Relaxed structures from a DFT study of the aqueous cleavage of the In-N bond of In(OH)F(H2O)-NHIn(OH)2(H2O) (a cluster model of InN) by H2O2 (keeping its O-O bond); 3 further explicit waters

They can include metastable forms and fragments. Learned potentials proposed many of the starting structures.

The reactants' complex (1 F, 16 H, 2 In, 1 N and 10 O atoms, singlet), relaxed in B3LYP-D4 in a continuum of water:
30
pbc="F F F"
O -2.52 0.177 0.209
In -1.132 -0.716 -1.382
O -2.657 -1.182 -2.668
O -0.004 1.041 -1.632
N -0.181 -1.776 0.242
In 0.808 -0.44 1.659
O 0.977 1.569 0.724
O 1.633 -0.75 3.52
F 2.653 -0.8 0.614
O 2.514 0.57 -2.281
O 2.619 -0.826 -1.935
O -0.833 2.899 2.272
O 0.305 -1.84 -2.802
O -1.116 0.273 2.368
H -2.836 1.069 -0.005
H -3.494 -0.862 -2.3
H -0.473 1.729 -2.128
H 0.582 1.485 -0.204
H 0.484 -2.459 -0.132
H 0.397 2.206 1.216
H -0.89 -2.316 0.747
H 2.536 -1.088 3.42
H 1.543 0.774 -2.102
H 2.649 -0.821 -0.925
H -0.455 3.273 3.082
H -1.033 1.943 2.485
H 1.223 -1.54 -2.549
H 0.188 -1.592 -3.733
H -1.454 -0.247 3.112
H -2.032 0.247 1.109

The products' complex (1 F, 16 H, 2 In, 1 N and 10 O atoms, singlet), relaxed in B3LYP-D4 in a continuum of water:
30
pbc="F F F"
O -1.014 -2.103 0.422
In -1.855 -0.225 0.799
O -3.818 -0.298 1.399
O -1.815 0.018 -1.455
N -1.431 1.945 0.724
In 1.847 0.293 -0.392
O 1.354 -1.875 -0.564
O 0.624 0.512 -2.114
F 3.794 0.199 -1.017
O 1.328 2.336 0.096
O 1.793 2.698 1.436
O -0.548 -0.242 2.656
O 1.819 0.045 1.721
O 0.925 -1.873 -3.296
H -0.961 -2.605 1.249
H -4.106 -1.222 1.455
H -2.063 -0.8 -1.914
H -2.032 2.416 0.043
H -1.597 2.386 1.633
H -0.856 0.228 -1.758
H 0.418 -2.009 -0.163
H 0.71 1.395 -2.503
H -0.437 2.13 0.458
H 1.261 -2.086 -1.525
H 0.427 -0.149 2.343
H -0.708 0.492 3.272
H 2.493 -0.574 2.037
H 0.834 -0.913 -3.054
H 1.721 -1.925 -3.846
H 1.891 1.807 1.858

An intermediate (1 F, 16 H, 2 In, 1 N and 10 O atoms, singlet), relaxed in B3LYP-D4 in a continuum of water:
30
pbc="F F F"
O -1.465 -0.854 1.597
In -1.648 -1.116 -0.458
O -0.027 -2.739 -0.521
O -2.991 -2.474 -1.218
N -0.386 0.15 -1.68
In 0.354 1.921 -0.653
O 1.202 3.58 -1.534
O 2.502 1.029 -0.714
F -1.649 2.69 -0.612
O 0.572 1.661 1.44
O -0.7 1.601 2.141
O 2.273 -1.543 0.095
O 1.819 -0.434 2.455
O -3.166 0.632 -0.446
H -0.783 -1.448 1.948
H -0.194 -3.467 0.099
H -3.863 -2.057 -1.283
H 0.404 -0.395 -2.037
H -0.919 0.449 -2.502
H 0.513 4.242 -1.694
H 2.913 1.126 -1.588
H 2.495 0.055 -0.518
H 1.386 0.391 2.08
H -1.008 0.658 1.952
H 0.866 -2.361 -0.274
H 3.07 -2.096 0.075
H 2.175 -1.226 1.04
H 2.614 -0.124 2.912
H -3.701 0.65 0.364
H -2.658 1.5 -0.467

An intermediate (1 F, 16 H, 2 In, 1 N and 10 O atoms, singlet), relaxed in B3LYP-D4 in a continuum of water:
30
pbc="F F F"
O -3.928 -0.552 1.483
In -2.067 -0.018 0.796
O -1.682 1.93 0.128
O -2.665 -0.574 -1.358
N -0.337 -1.274 0.564
In 1.067 -0.577 -1.004
O 0.545 1.628 -1.081
O -0.391 -1.017 -2.474
F 2.244 -2.346 -1.044
O 2.571 0.14 0.4
O 3.378 -0.973 0.905
O -1.248 0.707 2.83
O 2.527 0.09 -2.723
O 1.349 1.097 2.532
H -3.98 -0.39 2.438
H -2.36 2.21 -0.505
H -3.199 -1.382 -1.413
H -1.801 -0.761 -1.884
H -0.642 -2.22 0.316
H 1.205 2.189 -0.643
H -0.228 -0.535 -3.298
H 2.711 -0.625 -3.356
H -0.351 1.812 -0.605
H 3.17 -1.685 0.253
H -1.347 0.046 3.534
H -0.257 0.863 2.736
H 0.156 -1.362 1.456
H 2.164 0.815 -3.258
H 1.805 0.73 1.71
H 1.591 2.034 2.563

An intermediate (1 F, 16 H, 2 In, 1 N and 10 O atoms, singlet), relaxed in B3LYP-D4 in a continuum of water:
30
pbc="F F F"
O 0.507 2.466 0.578
In 0.014 0.884 1.867
O -0.208 1.227 3.881
O 2.254 0.407 1.96
N -0.221 -0.979 0.814
In 0.775 -1.049 -1.168
O 2.633 -1 -0.13
O -1.073 -0.521 -2.128
F 1.678 -1.482 -2.999
O 1.091 1.282 -1.568
O 0.094 1.754 -2.505
O 0.405 -3.354 -1.162
O -2.206 1.412 1.585
O -3.084 0.324 -0.652
H -0.261 3.039 0.435
H 0.629 1.038 4.332
H 2.503 -0.123 1.106
H 2.803 1.206 1.96
H 0.165 -1.731 1.392
H 3.364 -0.742 -0.71
H -1.251 -1.049 -2.921
H -2.567 1.011 0.734
H 0.856 1.81 -0.694
H -0.525 0.954 -2.514
H 0.52 -3.784 -0.298
H 1.005 -3.823 -1.766
H -1.216 -1.19 0.706
H -2.766 1.075 2.302
H -2.341 -0.013 -1.241
H -3.58 0.953 -1.198

The reactants' complex (1 F, 16 H, 2 In, 1 N and 10 O atoms, singlet), relaxed in B3LYP-D4 in a continuum of water:
30
pbc="F F F"
O -2.511 1.065 0.407
In -1.474 0.187 -1.266
O -3.033 -0.047 -2.603
O -0.069 1.765 -1.463
N -0.445 -1.254 -0.006
In 0.786 -0.411 1.58
O 0.952 1.752 0.896
O 1.771 0.005 3.354
F 2.516 -0.785 0.379
O 2.352 1.082 -2.235
O 2.273 -0.355 -2.137
O 0.701 -2.559 2.544
O -0.235 -0.876 -3.001
O -1.258 0.188 2.452
H -3.451 0.832 0.393
H -3.832 0.345 -2.222
H -0.455 2.586 -1.803
H 0.534 1.875 -0.026
H 0.132 -1.879 -0.576
H 0.464 2.34 1.494
H -1.149 -1.852 0.436
H 2.132 0.902 3.305
H 1.414 1.376 -1.999
H 2.379 -0.532 -1.15
H 1.441 -2.729 3.151
H 0.71 -3.296 1.912
H 0.721 -0.753 -2.762
H -0.351 -0.433 -3.856
H -1.83 0.577 1.68
H -1.185 0.883 3.124
